Computed values

Calculations on SrGe4O9 (P321) with Boltzmann equation in r²SCAN yield a wave-like tunneling fraction of the lattice thermal conductivity at 300 K from the Boltzmann transport equation with r2SCAN of 29.02 % and a mean fractional phonon linewidth ⟨Γ/ω⟩ at T = 300 K from r²SCAN of 2.1 %. With r²SCAN+U+rVV10, we obtain for V2BrClF4 (P21/m) a mean atomic volume of 17.3 Å3/atom. Calculations on HgSnS (P21/m) with r²SCAN+rVV10 yield a mean atomic volume of 27.5 Å3/atom. Calculations on Hf3RhO (Cmcm) with GGA-PBEsol yield a B0 of 185 GPa.